Simulation summary

- MnCu2Ga [F-43m]: r²SCAN bulk modulus 124 GPa
- tetragonal MnRh2Cd4 [P4/mmm, tetragonal]: GGA-PBEsol bulk modulus 112 GPa
- cubic LiNbRhAl [F-43m, cubic]: r²SCAN bulk modulus 161 GPa
- tetragonal Fe2NiB2 [P4/mbm, tetragonal]: GGA-PBEsol bulk modulus 254 GPa